Computed values

Crystal; Space group; System; Functional; Result
Br6Hg2Mn; P-31m; -; r2SCAN+rVV10; "volumetric mass density 6.06 g cm⁻³; decomposition energy ΔE_d (compound minus competing phases) 19 meV/atom; cohesive energy of the solid 2.29 eV/atom"
Nb4WSi3; I4/mcm; -; DFT (PBE); "volumetric mass density 8.41 g cm⁻³; decomposition energy ΔE_d (compound minus competing phases) -13 meV/atom; cohesive energy of the solid 6.85 eV/atom; density of states at the Fermi level 0.71 per eV per atom"
CsBiCl6; R-3m; -; r2SCAN+rVV10; "volumetric mass density 3.72 g cm⁻³; decomposition energy ΔE_d (compound minus competing phases) 102 meV/atom; cohesive energy of the solid 2.61 eV/atom"
Cl2TeV2; P63/mmc; -; hybrid DFT (HSE06); calculated VBM–CBM gap 3.09 eV
FeO2; P2/c; double counting: following, kelvin: 600; PBEsol+DMFT at 600 K; magnetic-ion contribution to the states at the poorer edge of the DMFT gap (0 if there is no gap or a wide band sets it) 18 %
Ca2HfO6Zr; P21/c; -; DFT (r2SCAN); "volumetric mass density 5.79 g cm⁻³; decomposition energy ΔE_d (compound minus competing phases) 0 meV/atom; cohesive energy of the solid 6.95 eV/atom"
BO4P; C2221; -; DD-r2SCANH; calculated VBM–CBM gap 11.52 eV
BeLi2MnP2; P4/nmm; -; r2SCAN+rVV10; cell volume per atom 14.7 Å³/atom
Cs2O11Ta4; R-3m; -; DFT (r2SCAN); calculated direct band gap 3.76 eV
As2Be2Ca; P-3m1; -; hybrid DFT (HSE06); calculated VBM–CBM gap 1.25 eV
CuPt2Si; Fm-3m; -; DFT (r2SCAN); "volumetric mass density 14.83 g cm⁻³; decomposition energy ΔE_d (compound minus competing phases) 210 meV/atom; cohesive energy of the solid 5.35 eV/atom; density of states at the Fermi level 0.41 per eV per atom"
Gd2NiSi2; C2/m; -; DFT (PBE); cell volume per atom 19.4 Å³/atom